Calculated properties

| Compound | Symmetry | System | Functional | Remark | E_vac − E_CBM [eV] |
|---|---|---|---|---|---|
| cubic lead germanide PbGe(110) slab | F-43m | slab thickness = 4.6 Å | DFT-PBE | - | 4.00 |
| InB2N3 | R-3c | sheet, 2 layers | DFT (LDA) | - | 3.47 |
| SnSSe | P63mc | sheet, 2 layers | PBE+D3(BJ) | doubtful | 5.53 |
| SnSb2Te4 | R-3m | sheet, 1 layer | DFT (LDA) | - | 4.36 |
| PtS2 (platinum(IV) sulfide) | - | neutral Pt vacancy in a sheet, 36-atom simulation cell, biaxially strained in-plane by +2% | DFT-PBEsol | - | 5.00 |
| monoclinic ordered Hf0.5Zr0.5O2(001) slab | P21 | slab thickness = 15.9 Å | DFT-PBE | - | 1.62 |
| ordered AlSe0.5S0.5 | - | 2D slab | PBE+D3(BJ) | doubtful | 3.99 |
| monoclinic ordered MoS1.5Te0.5 | Cm | 2D slab, 2-layer | r²SCAN+D3(BJ) | - | 4.05 |
| rhombohedral WO2 (tungsten(IV) oxide) | R3m | 2D slab, 4-layer | HSE06@PBE | doubtful: the step to a band edge, which was taken from another method's bands, may not hold here | 4.54 |
| rhombohedral ordered PbSe0.5Te0.5(11-20) slab | R-3m | slab thickness = 9.0 Å | TPSS | - | 3.67 |
| Si3H | - | 2D slab | WC | - | 3.79 |
| hexagonal diamond elemental tin(0001) slab | - | hydrogen-terminated film, 7.6 Å thick | revPBE+D3(BJ) | - | 4.10 |
| monoclinic caustic soda(010) slab | - | slab thickness = 10.1 Å | DFT-PBEsol | - | 1.42 |
| zircon-type thorium orthogermanate(110) slab | - | slab thickness = 12.8 Å | DFT-PBEsol | - | 3.63 |
| HfZrS2Se2 | - | sheet | DFT-PBE | - | 5.19 |
| Na6SiTe | P-6m2 | (11-20) surface, 10.6 Å film | DFT-PBE | - | 2.51 |